A substitutional arsenic dopant next to a substitutional platinum dopant in Si (silicon) (charge -1, spin 1, about C3v symmetry, nucleus: Si with 4 Si at 2.36 Å, 5.93 Å from the atom with the most spin, mean of 6 alike) was studied in r²SCAN on HSE06 geometries (remark: the ground state is unsure; sensitive to the k-mesh), where its N↑ − N↓ in the atom's Voronoi cell equals 0.037 electrons.
Within DFT-HSE06, a tantalum interstitial defect in monoclinic hafnium oxide (charge -2, spin 1/2, about C1 symmetry, nucleus: Hf with 7 O at 2.04 to 2.28 Å, 3.5 Å from the atom with the most spin) (remark: this charge is never the stable one) is found to have a N↑ − N↓ in the atom's Voronoi cell of 0.021 electrons and a d-orbital spin population in the atom's PAW sphere of 0.018 electrons.
P on C's site next to interstitial H in 4H-SiC (P63mc) (4H polytype, charge +1, spin 1/2, on the hexagonal site of C, about Cs symmetry, nucleus: Si with 3 C at 1.85 to 1.86 Å, 1 H at 1.95 Å and 1 P at 2.16 Å, 1.95 Å from the atom with the most spin) was studied in DD-PBE0 on HSE06 geometries (remark: this charge is never the stable one), where its N↑ − N↓ in the atom's Voronoi cell equals 0.047 electrons.
Sulfur on the nitrogen site in beta-silicon nitride (P6_3/m) (charge -2, spin 1/2, on the N site with 3 Si at a mean 1.74 Å, about C1 symmetry, nucleus: Si with 3 N at 1.80 to 1.87 Å, 1 S at 2.22 Å and 1 Si at 2.44 Å, 2.87 Å from the atom with the most spin) was studied in DD-PBE0 on HSE06 geometries (remark: this charge is never the stable one), where its N↑ − N↓ in the atom's Voronoi cell equals 0.122 electrons.
Within r²SCAN on HSE06 geometries, zinc on the gallium site in monoclinic InGaZnO4 (IGZO) (P2/m) (Ga and Zn ordered in rows, charge 0, spin 1/2, about Cs symmetry, nucleus: O with 1 Zn at 2.00 Å and 3 In at 2.16 to 2.17 Å, 2.89 Å from the atom with the most spin, mean of 2 alike) is found to have a N↑ − N↓ in the atom's Voronoi cell of 0.045 electrons.
Within DD-PBE0 on HSE06 geometries, a native silicon interstitial in zinc-blende Si0.5Ge0.5 (an ordered alloy, charge +1, spin 1/2, about C1 symmetry, nucleus: Si with 4 Si at 2.34 to 2.41 Å and 1 Ge at 2.74 Å, part of the defect, 2.41 Å from the atom with the most spin) (remark: this charge is never the stable one; sensitive to the k-mesh) is found to have a N↑ − N↓ in the atom's Voronoi cell of 0.013 electrons.
An oxygen divacancy in hexagonal lanthanum oxide (P-3m1) (charge -2, spin 1, on the O site with 6 La at a mean 2.73 Å and the O site with 4 La at a mean 2.39 Å, about Cs symmetry, nucleus: La with 5 O at 2.35 to 2.88 Å, 3.81 Å from the atom with the most spin, mean of 2 alike) was studied in r²SCAN on HSE06 geometries, where its N↑ − N↓ in the atom's Voronoi cell equals 0.167 electrons.
Within DFT-HSE06, fluorine on the oxygen site next to phosphorus on the silicon site in α-quartz silica (P3_221) (charge +1, spin 1/2, about C1 symmetry, nucleus: P with 3 O at 1.53 to 1.55 Å, part of the defect and with the most spin) (remark: this charge is never the stable one) is found to have a N↑ − N↓ in the atom's Voronoi cell of 0.571 electrons, a site-projected net spin of s character (PAW sphere) of 0.134 electrons, a site-projected net spin of p character (PAW sphere) of 0.240 electrons and a d-orbital spin population in the atom's PAW sphere of 0.038 electrons.